Computed values

Q: What does HSE06 on r2SCAN geometries give for an O atom (bonded to 1 In, 1 Ga and 1 Zn; 3.26 Å from the defect) at interstitial H (charge -1; as a hydroxyl; nearest metals Zn at 2.6 Å, In at 2.8 Å, Ga at 2.9 Å, Ga at 2.9 Å and In at 3.1 Å) in amorphous InGaZnO4 of low density (5.53 g/cm³) (remark: such values missed their lab check; a learned potential made the glass; it may ionize in a larger cell; metals trap two of the electrons, and in HSE06 such forms are almost never as stable as charge +1)?
A: The quadrupole coupling C_Q of ¹⁷O is 4.95 MHz.